DFT results

compound, symmetry, case, method, remark, result
"hydroxylated monoclinic-phase ZrO2 (001), bridging OH site density 7.5 per nm²", -, "reaction O-H* + O-Hf(NEtMe)3* → (O)2Hf(NEtMe)2* + HNEtMe (later ligand exchange; following O-H* + Hf(NEtMe)4 → O-Hf(NEtMe)3* + HNEtMe; the grafted Hf is bonded to two O and one OH of the surface), A = 1.07 nm² per surface cell", HSE06-D3(BJ)//r2SCAN+rVV10, r2SCAN+rVV10 missed its lab check on barriers, activation barrier 0.39 eV; reverse activation energy from the adsorbed products 1.32 eV; overall kinetic barrier for reaction and desorption (largest cumulative climb between any state and a later one) 1.32 eV
Zn substituting for Ru at the Σ3 (112)[1-10] symmetric tilt grain boundary in CsCl-type RuAl, -, one solute atom per 0.87 nm², PBEsol, not checked against measurements, "lowest segregation energy, referenced to a substitutional site in bulk RuAl (negative values favour segregation) -0.37 eV"
O⁻ + CrF3⁺ ion-pair channel of gas-phase CrOF3 under electron impact, -, -, r2SCAN-D4//ωB97X-D3(BJ), not checked against measurements, reaction threshold energy from thermochemistry at 0 K 13.99 eV
zinc-blende BP, F-43m, "As on B's site, charge +1, 1 unpaired electron", r2SCAN, -, off-centre shift of arsenic relative to the lattice site 0.02 Å
reaction Ru(acac)2(CO)2(g) + 6 H2O(g) → Ru(s) + 12 CO(g) + 13 H2(g), -, acac: acetylacetonate, ωB97M-V with measured sublimation enthalpies, this method missed its lab check, reaction enthalpy at 298 K 12.82 eV
In2O3 (amorphous), -, "O atom (neighbours In at 2.09 Å (which has 6 O), In at 2.09 Å (5 O), In at 2.23 Å (5 O); 3.59 Å from the defect) at an O vacancy (charge +2; the missing O was bonded to 3 In; nearest metals In at 2.5 Å, In at 2.9 Å, In at 3.2 Å, In at 3.6 Å and In at 3.8 Å)", r2SCAN, "not checked against measurements; a learned potential made the glass; includes a lasting rearrangement of the glass; without the cell's charged background, about 0.2 eV higher per unit of positive charge; with the core hole its sign may differ", "ΔEB(O 1s, initial state) with respect to the pristine-film O average -0.28 eV; O 1s BE shift (initial state only, same atom, defective minus pristine) -0.51 eV"
"initially clean, siloxane-terminated α-quartz SiO2(0001) surface after adsorption of 3.5 HCl molecules per nm²", -, surface area of 1.44 nm² per cell, r2SCAN+rVV10, "a rebuilt layer, which a real surface needn't reach", mean net atomic charge (Bader) of added Cl with 1 Si neighbours -0.78 e; mean Cl-Si bond distance for added Cl coordinated to 1 Si 2.049 Å
"aqueous cleavage of the Si-C bond of Si(OH)3-C≡CH (a cluster model of a low-k film, as made or after a plasma) by HF", -, "plus 3 explicit H2O, etchant conc. 1 M, proceeding associatively", ωB97M-V/SMD//B3LYP-D4, this method missed its lab check; the change with temperature is unreliable, "Gibbs free energy barrier at 80 °C (largest rise from the reactants or any preceding minimum) 91.3 kJ mol⁻¹; log₁₀(k_TST/s⁻¹) per bond (80 °C, [etchant] = 1 M) -0.6"
diamond cubic Si, -, "N at an interstitial site complexed with As on a lattice site, charge +1, spin 1/2, about C1 symmetry, nucleus: Si with 1 N at 1.74 Å and 3 Si at 2.29 to 2.63 Å, with the most spin", PBEsol on HSE06 geometries, this charge is never the stable one; the isotropic part lacks core polarization, isotropic hyperfine interaction with the ²⁹Si nucleus -113 MHz; axial component b of the ²⁹Si hyperfine tensor (A∥ = a + 2b) -34.6 MHz
"tetragonal (P42/nmc) ZrO2 with La on 12.5% of the cation sites and compensating vacancies on 3.12% of the O sites, with the dopants clustered on neighbouring sites", -, "supercell of Zr28La4O62, σij = 0 for all components", r2SCAN+rVV10, "the tetragonal cell is distorted, and is tetragonal only on average; the atoms moved further after the cell was relaxed, which leaves some stress", V per cation 34.83 Å^3
pair of neutral Mn and W atoms in vacuum, -, lowest electronic state identified, scalar-relativistic r2SCAN, -, energy of the HOMO with the atoms 0.3 Å apart -5.14 eV; energy of the HOMO with the atoms 0.35 Å apart -6.69 eV; energy of the HOMO with the atoms 0.4 Å apart -5.35 eV; energy of the HOMO with the atoms 0.45 Å apart -4.19 eV; energy of the HOMO with the atoms 0.5 Å apart -3.92 eV; energy of the HOMO with the atoms 0.6 Å apart -2.65 eV
reaction Ir(CH2CHCH2)3(g) → Ir(s) + 3/2 CH3CHCH2(g) + 3/2 CH2CCH2(g), -, -, rev-vdW-DF2, "this method missed its lab check, putting depositions too far uphill", reaction energy from total electronic energies 0.55 eV; Gibbs free energy of reaction at 200 °C and 1 bar partial pressure of each gas -1.40 eV; Gibbs free energy of reaction at 300 °C and 1 bar partial pressure of each gas -1.78 eV; Gibbs free energy of reaction at 400 °C and 1 bar partial pressure of each gas -2.14 eV
amorphous indium zinc oxide (1:3 In:Zn) with one O replaced by N, -, "EF = EC, relative to ½N2 and ½O2, O site bonded in the pristine host to Zn at 1.97, 1.99 and 2.06 Å and In at 2.22 Å", HSE06, "a learned potential made the glass; not checked against measurements, and a related check on crystals missed; one site in one model", E^f (q = +1) 5.38 eV; E^f (q = -1) 3.88 eV
a-Al2O3/a-InGaZnO4 stack, -, "O atom (bonded to 1 Ga at 1.86 Å, 2 Zn at 1.95 to 2.30 Å and 1 In at 2.22 Å; 6.7 Å into the amorphous InGaZnO4 from the interface) in a stack", HSE06 ΔSCF, atoms' shifts narrowly missed their lab check; one small model of the interface, oxygen 1s binding energy minus its average over the interior of the amorphous InGaZnO4 layer 1.04 eV
one Sn atom on free-standing monolayer 1H-MoS2 with one S vacancy in the upper face, -, where it lands from below, r2SCAN+rVV10, this method missed its lab check, "vertical displacement from the sheet midplane, upward positive -3.25 Å"
the aqueous cleavage of the Ga-N bond of Ga(OH)2(H2O)-NHGa(OH)2(H2O) (a cluster model of GaN) by HCl, -, "3 further explicit waters, etchant at 1 mol/L, its parts already together, a path on which the metal first binds the new group", LC-ωPBE-D3(BJ)/SMD//B3LYP-D4, "this method missed its lab check; no saddle was found, so a constrained structure stands in for it; includes the metal's uptake of water; the metal may hold too few waters; forms with a further bridge, which can be much lower, were left out", "Gibbs energy of activation Δ‡G for TS1 measured from the isolated reactants (formation of the Ga-Cl bond, 25 °C) -20.7 kJ mol⁻¹"
non-crystalline In–Ga–Zn oxide with [In]:[Ga]:[Zn] = 10:1:1, -, "O atom (of a hydroxyl; neighbours In at 2.29 Å (which has 6 O), In at 2.34 Å (6 O), In at 2.43 Å (6 O); H at 0.974 Å; 0.97 Å from the defect) at interstitial H (charge +1; as a hydroxyl; nearest metals In at 2.6 Å, In at 2.7 Å, In at 2.7 Å, Ga at 2.9 Å and In at 3.0 Å)", r2SCAN with a full core hole, such values missed their lab check; a learned potential made the glass, O K-edge XAS onset shift vs. the same atom in the defect-free structure 2.16 eV; change in oxygen K-edge X-ray absorption centroid energy from that of the same atom without the defect 0.74 eV
amorphous WO3 with 4.1 OH per nm² (a model of tungsten's native oxide), -, "reaction [C4H9S]* + MoCl5 → Cl* + [C4H9S]MoCl4 at a full inhibitor layer of butanethiol (bound by BuSH + OH* → C4H9S* + H2O; 4.1 per nm²), less one molecule per cell,, 1.46 nm² cell, gas at 10 Pa", transition-state theory on rev-vdW-DF2//r2SCAN+rVV10, "not checked against measurements; from a constrained structure, not a true saddle; one patch of a glass that a learned potential made; with estimated vibrations", "log10 of the net rate per site in s⁻¹ at 250 °C, ignoring competing reactions -3.0; log10 of the net rate per site in s⁻¹ at 400 °C, ignoring competing reactions -2.4; log10 of the net rate per site in s⁻¹ at 550 °C, ignoring competing reactions -2.0"
amorphous Ta2O5 with 4.7 OH per 100 Å² of surface, -, "reaction O-H* + Hf(OiPr)4 → O-Hf(OiPr)3* + iPrOH (Hf(OiPr)4 = tetraisopropoxohafnium), 1.27 nm² supercell, gas pressure 10 Pa", transition-state theory on HSE06-D3(BJ)//r2SCAN+rVV10, not checked against measurements; an upper limit; one patch of a glass that a learned potential made; the path is probably at a poor site; the slab has a lower form, "Ea,des of the gaseous product at 250 °C (Arrhenius) 0.53 eV; log10 k_des (k_des in s⁻¹) for the gaseous product at 250 °C 11.9"
the gas-phase dissociative ionization e⁻ + SnH2I2 → SnHI2 + H⁺ + 2 e⁻, -, -, ωB97M-V//ωB97X-D3(BJ), not checked against measurements, reaction threshold energy from thermochemistry at 0 K 16.36 eV
shorted capacitor of wurtzite Al0.67Sc0.33N (0001) on Pt(111) and under Al(111), -, "8 cation planes thick, ordered alloy with zigzag chains of the rarer cation, fcc Pt and fcc Al strained to fit the film, abrupt single-domain model, at the bottom electrode", TASK on r2SCAN+rVV10 geometries, the same calculation in r2SCAN+rVV10 missed its lab check; an electrode reconstructed; includes any change in the interface's bonding, switching-induced shift of the electron injection barrier (P away from minus toward the electrode) -0.54 eV
decomposition of surface-bound MoO2I to surface-bound MoO2 and iodine adatom on Mo(321), -, -, harmonic transition-state theory on optB88-vdW//rev-vdW-DF2, the same calculation in rev-vdW-DF2 missed its lab check on barriers, log10 of the rate constant of the forward reaction in s⁻¹ at 200 °C 10.8; log10 of the rate constant of the forward reaction in s⁻¹ at 300 °C 11.1; log10 of the rate constant of the forward reaction in s⁻¹ at 400 °C 11.2; log10 of the reverse reaction rate per site in s⁻¹ at unit coverages and 300 °C 3.1
gaseous SiCpCl, -, name: chloro(cyclopentadienyl)silicon, binary-encounter-Bethe (BEB) theory on Hartree-Fock orbitals with an ωB97M-V threshold, not checked against measurements, maximum total electron-impact ionization cross section 17.1 Å²; peak position of the electron-impact ionization cross section 68 eV
"Zn-O bond-breaking reaction between HF and Zn(OH)(H2O)2-OZn(OH)(H2O)2 in water (model cluster for oxides of In, Ga, Zn or Sn, including IGZO and ITO)", -, "extra explicit waters: 3, etchant: 1 M, path: new group binds to the metal first", ωB97M-V/SMD//B3LYP-D4, "this method missed its lab check; the metal has fewer neighbors than in many solids, so may react far more easily than its film; the metal may hold too few waters; ωB97M-V's barriers on metals are below measured ones; forms with a further bridge, which can be much lower, were left out", "Gibbs free energy barrier at 25 °C (largest rise from the reactants or any preceding minimum) 31.0 kJ mol⁻¹; log₁₀(k_TST/s⁻¹) per bond (25 °C, [etchant] = 1 M) 7.4"
ionizing collision of an electron with a free AlH2Br molecule producing AlH2 + Br⁺ + 2e, -, -, r2SCAN-D4//ωB97X-D3(BJ), not checked against measurements, reaction threshold energy from thermochemistry at 0 K 16.19 eV
one Na atom on free-standing monolayer h-BN with a four-atom hole (one B and its three neighbours), -, -, HSE06+rVV10 on r2SCAN+rVV10 geometries, the same calculation in r2SCAN+rVV10 missed its lab check, "adsorption energy at the most stable site, relative to the isolated atom (positive = bound) 0.56 eV; energy of the transition state for crossing the sheet, with the free atom as zero -0.08 eV; energy of the lowest-energy site referenced to the adatom on the pristine sheet -0.42 eV; energy at the through-sheet saddle point with respect to an adatom on the defect-free sheet 0.05 eV"
Si at the Al Σ3 (111)[1-10] symmetric tilt GB (fcc), -, "lowest-energy site, one solute atom per 0.83 nm²", r2SCAN, -, nearest Al neighbour distance from the Si solute 2.81 Å; silicon solute atomic volume from Voronoi analysis 15.8 Å^3
amorphous Si3N4 with 4.3 NH2 and 4.3 NH per nm², -, "reaction N-H* + Hf(MeCp)2Me2 → N-Hf(MeCp)2Me* + CH4 (Hf(MeCp)2Me2 = dimethylbis(methylcyclopentadienyl)hafnium) at a full inhibitor layer of acetic acid (bound by AcOH + NH2* → C2H3O2* + NH3; 4.3 per nm²), less one molecule per cell,, 1.16 nm² cell", r2SCAN+rVV10, not checked against measurements; its edge-sharing tetrahedra may be unusually reactive; one patch of a glass that a learned potential made; the slab has a lower form, "apparent activation energy relative to the separated reactants 0.92 eV; shift of the transition-state energy by the inhibitor, inhibited less uninhibited surface, each at its best site 0.81 eV; reaction energy from the separated reactants to the adsorbed products -0.80 eV; ΔE, separated reactants → separated products -0.59 eV"
fcc Cu(111) / melt-quenched TiN (≈ 10 Å) / fcc Cu(111) trilayer, -, "most stable of 3 small sampled cells, bottom-to-top order, close-packed rows aligned, the two electrodes aligned", r2SCAN, a learned potential made the glass, "Bader charge of interlayer Ti, averaged over atoms 1.73 e; Bader charge of interlayer N, averaged over atoms -1.67 e"
reaction cyclo[C(CCH2)CCHCHCH]* → cyclo[CCCHCHCH]* + CH2C* on Ru/Si-terminated CsCl-type RuSi(110), -, -, rev-vdW-DF2, not checked against measurements, reaction energy with each species adsorbed separately 0.99 eV
gas-phase reaction BiH2(NiPr2) → BiH2(NHiPr) + propene, -, -, r2SCAN-D4//PBE0-D3(BJ), not checked against measurements, reaction enthalpy at 298 K 61.0 kJ mol⁻¹
unsaturated bond on Si coordinated by two Si atoms and one Ge atom close to where nitrided SiO2 meets the (110) surface of Si0.75Ge0.25 strained to fit Si, -, distance from interface 2 into the Si0.75Ge0.25: 1.0 Å, HSE06, one site in one model; one charge is only metastable; this method failed its lab check on Si and SiC, "defect transition level above the valence band of Si0.75Ge0.25 for charge +1 → 0, without lattice relaxation after the transition 0.15 eV; reorganization energy in the final charge state, q = +1 → 0 0.28 eV; ΔQ between the relaxed geometries of charge states +1 and 0 2.6 amu^½ Å"